hydroxylated monoclinic ZrO2(-111) surface (4.5 bridging OH/nm²), O atom (in CH3O3S; bonded to S, and to Zr of the surface; one of 2 alike) of reacted MeSO3H (split into CH3O3S (on Zr) and H (on O)), surface concentration Γ = 0.75 nm⁻²
functional: r²SCAN+rVV10
remark: other products may be lower
r(O-S): 1.47 Å
r(O_ads–Zr_surf): 2.36 Å
height above the topmost non-hydrogen atom of the adsorbate-free surface: 0.7 Å

silanol-terminated SiO2 (α-cristobalite, (101) face) with 4.9 single ≡Si–OH sites per nm², O atom (in a molecule with no bond to the surface; bonded to S) of intact adsorbed MeSO3H, surface concentration Γ = 0.61 nm⁻²
functional: r²SCAN+rVV10
r(O-S): 1.42 Å
height above the topmost non-hydrogen atom of the adsorbate-free surface: 3.5 Å